Calculated properties

When MgZnBiSbN4 (Pc, #7) is calculated with MACE-MPA-0+D3(BJ) (machine-learned potential) (remark: doubtful: it relaxed to a cell whose proportions differ from the given one's by over 8%), the transverse sound velocity vt of the polycrystalline aggregate is 2.311 km s⁻¹ and the θD^el is 315.5 K.
We ran PET-OMat-S (machine-learned potential) on CoIr2Cu3Al3 (Fmm2) and found that its transverse sound velocity vt of the polycrystalline aggregate is 2.623 km s⁻¹ and its θD^el is 372.2 K.
We ran PET-OMAD-S (machine-learned potential) on Na2LiCa6N3Se3 (C2/m, #12) and found that its transverse sound velocity vt of the polycrystalline aggregate is 3.054 km s⁻¹ and its θD^el is 376.7 K.
We ran PBEsol on PdPtAg2O4 (palladium platinum silver oxide) (P2/m, #10) and found that its transverse sound velocity vt of the polycrystalline aggregate is 1.963 km s⁻¹ and its θD^el is 279.8 K.
We ran PBEsol on Ga2AlInP3As (Cm, #8) and found that its transverse sound velocity vt of the polycrystalline aggregate is 3.159 km s⁻¹ and its θD^el is 373.1 K.
When Sr2IrRhO8 (strontium iridium rhodium oxide) (C2, #5) is calculated with MACE-MPA-0 (machine-learned potential), the transverse sound velocity vt of the polycrystalline aggregate is 1.929 km s⁻¹ and the θD^el is 259.3 K.
We ran r2SCAN on La2Pt8NiPd intermetallic (P-6m2, #187) and found that its transverse sound velocity vt of the polycrystalline aggregate is 2.207 km s⁻¹ and its θD^el is 279.9 K.
We ran PET-MAD-S 1.6 (machine-learned potential) on Ta3TiNb10Pd2 intermetallic (Pmmm, #47) and found that its transverse sound velocity vt of the polycrystalline aggregate is 2.104 km s⁻¹ and its θD^el is 271.3 K.
We ran PET-OMat-S (machine-learned potential) on Mo4CoNi3Ge4 (Pm) and found that its transverse sound velocity vt of the polycrystalline aggregate is 2.953 km s⁻¹ and its θD^el is 412.9 K.
We ran PBEsol on Co4Cu3 (R-3m) and found that its transverse sound velocity vt of the polycrystalline aggregate is 3.113 km s⁻¹ and its θD^el is 468.6 K.
We ran PET-OMat-S (machine-learned potential) on Ag2Al2Se3S (C2) and found that its transverse sound velocity vt of the polycrystalline aggregate is 1.976 km s⁻¹ and its θD^el is 228.4 K.
We ran r2SCAN on SnSi2Ge6C (Cm) and found that its transverse sound velocity vt of the polycrystalline aggregate is 3.429 km s⁻¹ and its θD^el is 410.3 K.
When Na3Sr3AsPSb (P-6, #174) is calculated with MACE-MPA-0+D3(BJ) (machine-learned potential), the transverse sound velocity vt of the polycrystalline aggregate is 2.610 km s⁻¹ and the θD^el is 287.5 K.
We ran PBEsol on LaLu5IrTe2 (lanthanum lutetium iridium telluride) (Amm2, #38) and found that its transverse sound velocity vt of the polycrystalline aggregate is 1.822 km s⁻¹ and its θD^el is 206.1 K.
We ran r2SCAN on AgCdHgAlTe4 (I-4) and found that its transverse sound velocity vt of the polycrystalline aggregate is 1.608 km s⁻¹ and its θD^el is 167.6 K.
When Sr4Pd8Bi3Sb (strontium palladium bismuth antimonide) (Fmm2, #42) is calculated with PET-OMat-S (machine-learned potential), the transverse sound velocity vt of the polycrystalline aggregate is 1.391 km s⁻¹ and the θD^el is 158.5 K.
When FeGa2Al6 intermetallic (P-62m, #189) is calculated with PBEsol, the transverse sound velocity vt of the polycrystalline aggregate is 3.337 km s⁻¹ and the θD^el is 444.8 K.
When Li4ScIn3Te8 (lithium scandium indium telluride) (C2/m, #12) is calculated with PET-OMAD-S (machine-learned potential), the transverse sound velocity vt of the polycrystalline aggregate is 1.595 km s⁻¹ and the θD^el is 179.6 K.
When Sc4SiGe3O14 (P1, #1) is calculated with rigid-ion Morse (force field), the transverse sound velocity vt of the polycrystalline aggregate is 4.139 km s⁻¹ and the θD^el is 596.1 K.
When LuScNi2Ga4 intermetallic (Amm2, #38) is calculated with PET-OMat-S (machine-learned potential), the transverse sound velocity vt of the polycrystalline aggregate is 2.596 km s⁻¹ and the θD^el is 340.2 K.
When HfZr3Ni4Au2 intermetallic (Amm2, #38) is calculated with PET-OMat-S (machine-learned potential), the transverse sound velocity vt of the polycrystalline aggregate is 2.278 km s⁻¹ and the θD^el is 299.4 K.
When Ni3PdCu intermetallic (Cmcm, #63) is calculated with EAM (force field), the transverse sound velocity vt of the polycrystalline aggregate is 2.470 km s⁻¹ and the θD^el is 359.6 K.
We ran r2SCAN on BaSrCaLaTe4 (P2/m) and found that its transverse sound velocity vt of the polycrystalline aggregate is 2.113 km s⁻¹ and its θD^el is 210.5 K.
We ran r2SCAN on Zr4Si5Ge3 (Cm, #8) and found that its transverse sound velocity vt of the polycrystalline aggregate is 4.009 km s⁻¹ and its θD^el is 509.4 K.
We ran EAM (force field) on Au9Cu2Ag intermetallic (Cmmm, #65) and found that its transverse sound velocity vt of the polycrystalline aggregate is 1.398 km s⁻¹ and its θD^el is 186.5 K.
We ran MACE-MPA-0 (machine-learned potential) on NaLiMnBr2Cl2 (Pm, #6) and found that its transverse sound velocity vt of the polycrystalline aggregate is 1.781 km s⁻¹ and its θD^el is 201.7 K.
When Ba4S3O (P-43m) is calculated with r2SCAN, the transverse sound velocity vt of the polycrystalline aggregate is 1.063 km s⁻¹ and the θD^el is 107.1 K.
When Ag2Zn2TeO6 (C2/m, #12) is calculated with PBEsol, the transverse sound velocity vt of the polycrystalline aggregate is 2.012 km s⁻¹ and the θD^el is 280.4 K.
We ran Stillinger-Weber (force field) on Hg4Zn5CdS6Te4 (Cm, #8) and found that its transverse sound velocity vt of the polycrystalline aggregate is 2.016 km s⁻¹ and its θD^el is 228.9 K.
When Co2Ni3Cu intermetallic (P-3m1, #164) is calculated with PBEsol, the transverse sound velocity vt of the polycrystalline aggregate is 3.284 km s⁻¹ and the θD^el is 498.4 K.
We ran HSE06 on Nb2CoIrPb2 intermetallic (P-4m2, #115) and found that its transverse sound velocity vt of the polycrystalline aggregate is 2.303 km s⁻¹ and its θD^el is 287.1 K.
When Sr4AgAu3Bi4 (P-43m) is calculated with AM05, the transverse sound velocity vt of the polycrystalline aggregate is 1.612 km s⁻¹ and the θD^el is 172.9 K.